According to r2SCAN+U, GdYb2VO6 (space group C2/m, #12) has a resistivity times mean free path along worst axis of 193 ×10⁻¹⁶ Ω m² and a spin polarisation of current of 100 %.

At the r²SCAN level, Sc6RhSe2 (space group P-62m, #189) shows a resistivity times mean free path along worst axis of 44.9 ×10⁻¹⁶ Ω m² and a spin polarisation of current of 16 %.

At the r²SCAN level, Zr3PdPt2In2Al (space group Amm2, #38) shows a resistivity times mean free path along worst axis of 334 ×10⁻¹⁶ Ω m².

According to r²SCAN, U2Pt2In (space group P4/mbm, #127) has a resistivity times mean free path along worst axis of 27.7 ×10⁻¹⁶ Ω m².

According to r²SCAN, Y3Mg3ZnGa2 (space group P-62m, #189) has a resistivity times mean free path along worst axis of 57.0 ×10⁻¹⁶ Ω m².

At the r²SCAN level, TiAuZn (space group P63/mmc, #194) shows a resistivity times mean free path along worst axis of 22.8 ×10⁻¹⁶ Ω m².

At the r²SCAN level, LaInGa (space group P3m1, #156) shows a resistivity times mean free path along worst axis of 22.5 ×10⁻¹⁶ Ω m².

At the r²SCAN level, ErCuAl (space group P-62m, #189) shows a resistivity times mean free path along worst axis of 16.5 ×10⁻¹⁶ Ω m².

At the r²SCAN level, Ni6B2P (space group Immm, #71) shows a resistivity times mean free path along worst axis of 16.4 ×10⁻¹⁶ Ω m².

According to r²SCAN, Li3Pd4Sb (space group I4/mmm, #139) has a resistivity times mean free path along worst axis of 18.8 ×10⁻¹⁶ Ω m².

At the r²SCAN level, Cs4NaAu3 (space group Pmm2, #25) shows a resistivity times mean free path along worst axis of 248 ×10⁻¹⁶ Ω m².

According to r²SCAN, Mn2ZnGe (space group P4/mmm) has a resistivity times mean free path along worst axis of 28.0 ×10⁻¹⁶ Ω m².

At the r²SCAN level, NdCuSi (space group P63/mmc, #194) shows a resistivity times mean free path along worst axis of 68.1 ×10⁻¹⁶ Ω m².

At the r²SCAN level, TiCoNiRh (space group Pmmm, #47) shows a resistivity times mean free path along worst axis of 13.2 ×10⁻¹⁶ Ω m² and a spin polarisation of current of -40 %.

According to r²SCAN, V2NiRh5 (space group I4/mmm, #139) has a resistivity times mean free path along worst axis of 11.5 ×10⁻¹⁶ Ω m² and a spin polarisation of current of -16 %.

At the r²SCAN level, HfNiRhPd (space group Pmmm, #47) shows a resistivity times mean free path along worst axis of 16.2 ×10⁻¹⁶ Ω m² and a spin polarisation of current of -16 %.

According to r²SCAN, La2Ni3ZnSn4 (space group P-4m2) has a resistivity times mean free path along worst axis of 26.8 ×10⁻¹⁶ Ω m².

According to r²SCAN, V2Mn12P7 (space group P-6, #174) has a resistivity times mean free path along worst axis of 88.3 ×10⁻¹⁶ Ω m² and a spin polarisation of current of -31 %.

At the r²SCAN level, Ca2Pd2Al3 (space group C2/m, #12) shows a resistivity times mean free path along worst axis of 24.8 ×10⁻¹⁶ Ω m².

At the r²SCAN level, Y5Co4Si10 (space group P4/mbm) shows a resistivity times mean free path along worst axis of 48.2 ×10⁻¹⁶ Ω m².

According to r²SCAN, Ba2InAl (space group Amm2, #38) has a resistivity times mean free path along worst axis of 73.1 ×10⁻¹⁶ Ω m².

According to r²SCAN, NiRh2Se4 (space group C2/m) has a resistivity times mean free path along worst axis of 73.0 ×10⁻¹⁶ Ω m².

At the r²SCAN level, LuCuSn (space group P63/mmc, #194) shows a resistivity times mean free path along worst axis of 36.3 ×10⁻¹⁶ Ω m².

According to r²SCAN, HfP2 (space group P4/nmm, #129) has a resistivity times mean free path along worst axis of 43.0 ×10⁻¹⁶ Ω m².